With PBEsol ΔSCF on r²SCAN+rVV10 geometries, we obtain for a C atom (in C7H6O; bonded to H and 2 C; one of 5 alike) of reacted benzaldehyde (turned into C8H9O (with CH3 from the slab, on Si)) on (101)-oriented α-cristobalite SiO<sub>2</sub> with surface concentrations of 2.4 × 10¹⁴ OSi(CH3)3/cm² and 2.4 × 10¹⁴ OH/cm² (surface coverage 0.61 nm⁻²) (remark: its lab check passed, but had no case like this; one of several forms of this termination; other products may be lower) a binding energy E<sub>b</sub> of the carbon 1s level with respect to the vacuum level of the surface without adsorbates (calibrated to one measured line) of 289.14 eV.